{"compound": "gaseous GeH(OMe)2", "system": "name: hydridodimethoxogermanium", "method": "binary-encounter-Bethe (BEB) theory on Hartree-Fock orbitals with an ωB97M-V threshold", "remark": "not checked against measurements", "total electron-impact ionization cross section Q_ion(10 eV) [Å²]": 0.214, "total electron-impact ionization cross section Q_ion(12 eV) [Å²]": 0.444, "total electron-impact ionization cross section Q_ion(15 eV) [Å²]": 1.37, "total electron-impact ionization cross section Q_ion(20 eV) [Å²]": 3.64, "total electron-impact ionization cross section Q_ion(30 eV) [Å²]": 7.47, "total electron-impact ionization cross section Q_ion(50 eV) [Å²]": 10.9}
{"compound": "gaseous BMe2(NSi2H6)", "system": "name: (disilylamino)dimethylborane", "method": "binary-encounter-Bethe (BEB) theory on Hartree-Fock orbitals with an ωB97M-V threshold", "remark": "not checked against measurements", "total electron-impact ionization cross section Q_ion(10 eV) [Å²]": 0.000350, "total electron-impact ionization cross section Q_ion(12 eV) [Å²]": 0.287, "total electron-impact ionization cross section Q_ion(15 eV) [Å²]": 1.75, "total electron-impact ionization cross section Q_ion(20 eV) [Å²]": 5.87, "total electron-impact ionization cross section Q_ion(30 eV) [Å²]": 11.9, "total electron-impact ionization cross section Q_ion(50 eV) [Å²]": 16.5}
{"compound": "gaseous HOI", "system": "name: hypoiodous acid", "method": "binary-encounter-Bethe (BEB) theory on Hartree-Fock orbitals with an ωB97M-V threshold", "remark": "not checked against measurements", "total electron-impact ionization cross section Q_ion(10 eV) [Å²]": 0.0431, "total electron-impact ionization cross section Q_ion(12 eV) [Å²]": 0.655, "total electron-impact ionization cross section Q_ion(15 eV) [Å²]": 1.62, "total electron-impact ionization cross section Q_ion(20 eV) [Å²]": 3.16, "total electron-impact ionization cross section Q_ion(30 eV) [Å²]": 5.13, "total electron-impact ionization cross section Q_ion(50 eV) [Å²]": 6.54}
{"compound": "gaseous COI2", "system": "name: diiodooxocarbon", "method": "binary-encounter-Bethe (BEB) theory on Hartree-Fock orbitals with an ωB97M-V threshold", "remark": "not checked against measurements", "total electron-impact ionization cross section Q_ion(10 eV) [Å²]": 0.0478, "total electron-impact ionization cross section Q_ion(12 eV) [Å²]": 0.949, "total electron-impact ionization cross section Q_ion(15 eV) [Å²]": 3.11, "total electron-impact ionization cross section Q_ion(20 eV) [Å²]": 5.99, "total electron-impact ionization cross section Q_ion(30 eV) [Å²]": 9.63, "total electron-impact ionization cross section Q_ion(50 eV) [Å²]": 12.1}